According to hybrid DFT (HSE06), a single-atom F adsorbate on free-standing puckered SnSe monolayer (remark: such sites, shapes and spins missed their lab check) has a F atom height h relative to the outer atomic plane of the sheet at charge 0 of 1.91 angstrom, a Q_B(F) at q = 0 of -0.75 e, an overall spin moment when the charge is -1 of 0.0 Bohr magnetons, a d(F–Sn) to the nearest neighbour at q = -1 of 1.99 angstrom, a F atom height h relative to the outer atomic plane of the sheet at charge -1 of 2.38 angstrom and a Q_B(F) at q = -1 of -0.79 e.